HfZr$_{2}$S$_{2}$Se$_{4}$ (P3m1) was studied in HSE, where its calculated direct band gap equals 1.729 eV. Nb$_{3}$TiC$_{4}$ (Pmm2) (lattice fixed to that of TiNb$_{3}$B$_{4}$) was studied in r²SCAN, where its D(E) averaged from about 0.2 eV below to about 0.2 eV above E$_{F}$ equals 0.469 states/eV per atom. Within r²SCAN, GaYF$_{6}$ (Fm-3m) is found to have an average electron effective mass of 0.61 m_0. AlGa$_{4}$P$_{2}$As$_{3}$ (Imm2) ((010)-plane biaxial strain: +1.2%) was studied in GGA-PBEsol, where its average electron effective mass equals 0.07 m_0. Ti$_{2}$SrPbO$_{6}$ (P4/mmm) (under 4 GPa) was studied in r²SCAN, where its lattice parameter along the a axis equals 3.899 angstrom, its c-axis lattice parameter equals 7.805 angstrom, its ρ$_{calc}$ equals 6.808 g/cm^3, its mean distance to the closest neighbouring atom equals 2.107 angstrom, its d$_{min}$(O–first shell) equals 1.939 angstrom and its distance from O to its farthest first-shell neighbor equals 1.963 angstrom. InB2NSb2 (P3m1) (on the lattice of GaB2NSb2) was studied in PET-MAD-S 1.6 (machine-learned potential), where its bulk modulus B equals 141 GPa. Cu$_{2}$MnB$_{4}$ (Immm) was studied in DFT-LDA, where its net magnetic moment μ equals 0.23 μB/atom. RuTeCl (P-1) (P-1 site ordering, fraction of unlike pairs = 54%) was studied in PET-MAD-S 1.6 (machine-learned potential) (remark: doubtful: it includes the strain energy of another functional's geometry), where its E$_{form}$ equals -0.38 eV per atom.